crystal	system	method	remark	log10 uptake-rate ratio, Ru(0001) over Al<sub>2</sub>O<sub>3</sub>, at 350 °C (lower bound)	upper estimate of log10 of the uptake rate on Ru(0001) relative to Al<sub>2</sub>O<sub>3</sub> at 350 °C
bare Ru(0001) versus amorphous Al2O3 with 7.2 OH per nm²	initial uptake of isopropoxodimethylaluminium after the inhibitor acetic acid (100 Pa; a full layer wherever it stays), precursor at 10 Pa	transition-state theory on r²SCAN+rVV10 (no better than guessing on published processes)	this method missed its lab check on sticking probabilities; first steps on ideal surfaces, not a film's selectivity; one patch of a glass that a learned potential made; the limits are for a further step that takes 1 s or no time; the slab has a lower form; this approach missed its lab check on selectivity; uptake on Al2O3 may be too low; uptake on Ru(0001) may be too low	3.8	4.9